DFT results

## HfO$_2$/SiO$_2$ on a (001)-oriented silicon substrate, Si atom (bonded to 3 O at 1.66 to 1.69 Å and 1 Hf at 2.75 Å; 1.5 Å from the defect's centre; 0.9 Å into the amorphous SiO2 from the SiO2/HfO2 interface nearest the channel's upper face) at an O vacancy (charge 0; 0.5 Å into the amorphous SiO2 from the SiO2/HfO2 interface nearest the channel's upper face) in a stack
PBEsol ΔSCF on HSE06 geometries results
remark: atoms' shifts narrowly missed their lab check; one small model of the interface; the frozen core made Si's shifts 12% too large in test molecules; includes this model's interface dipole
Si 2p core-level shift relative to the mean binding energy inside defect-free Si: 1.49 eV
Si 2p initial-state shift with respect to the average binding energy in the interior of the silicon without the defect: 0.06 eV
final-state component of the Si 2p CLS (vs. defect-free Si interior average): 1.43 eV

## ferroelectric orthorhombic HfO$_2$, complex of a vacancy on the O sublattice and Sc at the Hf position, charge +2, spin 1/2, on the O site with 3 Hf at a mean 2.10 Å, about C1 symmetry, nucleus: O with 2 Hf at 2.06 to 2.18 Å and 1 Sc at 2.09 Å, 2.73 Å from the atom with the most spin
r2SCAN on HSE06 geometries results
remark: the electron may be partly the host's own; in a test radical the isotropic part was over 25% off the all-electron value
isotropic part of the ¹⁷O hyperfine tensor: -4.78 MHz
¹⁷O anisotropic hfi parameter (A∥ − a)/2: -5.08 MHz

## the reaction Al(N(CH3)2)2(EtCp)* → Al(N(CH3)2)2* + (EtCp)* on Al-terminated RuAl(100)
harmonic transition-state theory on RPBE//rev-vdW-DF2 results
remark: an adsorbate's ring lies on the surface, and has nearly left its metal
lg(k$_{fwd}$/s⁻¹) at 200 °C: 10.3
lg(k$_{fwd}$/s⁻¹) at 300 °C: 11.0
lg(k$_{fwd}$/s⁻¹) at 400 °C: 11.5

## clean Mo(110) surface after addition of 7.2 S/nm², recoil ejection of S from the surface, PKA: S with 4 S–Mo bonds to the surface, depth from topmost atom: 0.01 Å, E$_{PKA}$ = 6.345 eV, direction: outward normal, cell: 0.84 nm², temperature: 0 K, one trajectory
r2SCAN molecular dynamics results
backward pull on the S atom 8.87 fs into the trajectory: 3.98 eV/Å
backward pull on the S atom 19.83 fs into the trajectory: 3.77 eV/Å
backward pull on the S atom 35.2 fs into the trajectory: 1.79 eV/Å
backward pull on the S atom 53.36 fs into the trajectory: 0.95 eV/Å
backward pull on the S atom 83.08 fs into the trajectory: 0.38 eV/Å

## amorphous ternary oxide containing indium and zinc in a mole ratio of 1 to 2, Zn atom (bonded to 5 O at 1.96 to 2.35 Å), defect-free quenched configuration #4
HSE06 on r2SCAN geometries results
remark: such values missed their lab check; a learned potential made the glass; the sign means little, as η is near 1
⁶⁷Zn quadrupolar coupling constant C_Q: -16.1 MHz

## amorphous ternary oxide containing indium and gallium in a mole ratio of 3 to 1, O atom (bonded to 2 In and 2 Ga; 3.35 Å from the defect) at an O vacancy (charge 0; the missing O was bonded to 3 In; nearest metals In at 1.6 Å, In at 1.8 Å, In at 2.3 Å, Ga at 3.6 Å and In at 3.8 Å)
r²SCAN results
remark: such values missed their lab check; a learned potential made the glass
¹⁷O C_Q: 1.75 MHz
quadrupolar asymmetry parameter η$_Q$: 0.47

## N2O adsorbed on chlorinated rutile TiO2(110), with 2.6 terminal Cl and 2.6 bridging Cl per nm², coverage 0.87 per nm², intact
r2SCAN+rVV10 results
adsorbate net charge from Bader analysis: 0.02 e
ΔE$_{vac}$ on adsorption: -0.23 eV

## Zn at the Σ5(001) twist GB in fcc Rh, substitutional at Rh site, 2.77 solute atoms/nm²
r²SCAN results
minimum Zn-Rh distance: 2.48 Å
Bader-analysis charge state of the zinc solute (negative = electrons gained): 0.47 e
grain boundary expansion relative to the clean boundary, measured along the boundary normal: -0.02 Å

## ordered Hf$_{0.5}$Zr$_{0.5}$O$_2$ [Pc], Co at the Hf position, polar orthorhombic phase, Hf and Zr in alternate (001) planes, charge +1, spin 1, about C1 symmetry, nucleus: Co with 6 O at 1.85 to 1.95 Å, part of the defect and with the most spin
r2SCAN on HSE06 geometries results
remark: a lower, rearranged state exists; the ground state is unsure
site spin magnetisation (Voronoi-cell integration): 0.972 electrons

## aqueous-phase Ga–N bond scission by HF + H$_3$O⁺ in the GaN model cluster Ga(OH)F(H$_2$O)-NHGa(OH)$_2$(H$_2$O), pathway with the new ligand coordinating to the metal first, 3 additional explicit waters, preformed etchant complex at 1 mol/L
ωB97M-V/SMD//B3LYP-D4 results
remark: this method missed its lab check; in ωB97M-V/SMD it lies below a neighboring minimum, so is no barrier from that side; includes the metal's uptake of water; the metal may hold too few waters; forms with a further bridge, which can be much lower, were left out
activation free energy from the separated reactants to the first transition state (Ga–F bond formation) at 25 °C: -42.9 kJ mol⁻¹

## (111) surface of germanium with one H atop every top-layer Ge atom, etch step (*Ge)GeCl3 + H(g) → *Ge• + GeHCl3(g) (H• breaking the last Ge-Ge back bond), 1.25 nm² supercell
RPBE//r2SCAN+rVV10 results
remark: r2SCAN+rVV10 missed its lab check on barriers; its electronic state is in doubt; semilocal DFT tends to lower or remove radicals' barriers
E$_a$ from the adsorbed state: 0.29 eV
E$_{TS}$ relative to the separated reactants: 0.36 eV
reverse activation barrier relative to the adsorbed products: 1.84 eV
overall activation energy with desorption included, taken as the largest climb from any state to a later one: 0.36 eV

## a free-standing (110) film of 6 cation layers cut from rutile (P42/mnm) TiO2, 2×1 cell, bare, doped with 1 Ba for Ti and 1 O vacancy per 38 Å² cell, dopants in the outermost cation layer
r2SCAN+rVV10 results
remark: not checked against measurements; the k-mesh can miss a band edge
ionization energy (IE) on the side nearer the dopant atoms: 6.37 eV
ionization energy (IE) on the side opposite the dopants: 7.65 eV
electron affinity (EA) at the face closest to the dopants: 4.14 eV
surface electron affinity on the side of the slab furthest from the dopant atoms: 5.42 eV
calculated energy band gap (counting any surface states): 2.23 eV